- NbWAl in P-6m2: rev-vdW-DF2 calculated band-gap energy 0.00 eV
- AuNaTe4 in P2/c, no. 13, at 4 GPa: HSE06@PBE calculated band-gap energy 0.65 eV
- Ti3N2O3 in Cmcm, no. 63, on the lattice of Zr3N2O3: PBE0 calculated band-gap energy 4.02 eV
- Ga2BAsSb2 in P3m1, no. 156: GGA-PBEsol calculated band-gap energy 0.00 eV
- MgCdTe2 in R3m, no. 160, -3% biaxial strain in the (0001) plane, other dimensions held: HSE06@PBE calculated band-gap energy 2.29 eV
- FePO3 in R3m, no. 160, -1.5% biaxial strain in the (0001) plane, other dimensions held: GGA-PBEsol calculated band-gap energy 0.85 eV
- HfO2 in P42/nmc: HSE06@PBE calculated band-gap energy 6.45 eV; vs measured: HfO2 (phase not stated): band gap 5.65 eV (indirect)
- MoS3, two-dimensional crystal, +0.75% uniaxial strain along a shortest lattice vector: HSE (remark: doubtful: the cells may differ in a second way, such as a distortion that only some of them made, so their differences needn't come from the stated change) calculated band-gap energy 1.97 eV
- Ga3AlSb4 in Pmm2, no. 25: HSE06@PBE (remark: doubtful: the step to a band edge, which was taken from another method's bands, may not hold here) calculated band-gap energy 0.91 eV
- SnPtS2Se2 in P3m1, +3.38% shear strain between [11-20] and [0001]: PBE0@PBE calculated band-gap energy 1.20 eV
- zinc-blende GaAs in F-43m: PBEsol+SOC (remark: doubtful: the gap is so narrow that the bands may be crossed or inverted) calculated band-gap energy 0.03 eV; vs measured: band gap 1.4 eV (300 K)
- NaTaO3 in R3c: HSE calculated band-gap energy 4.23 eV; vs measured: NaTaO3 (orthorhombic perovskite, Pnma): band gap 4.0 eV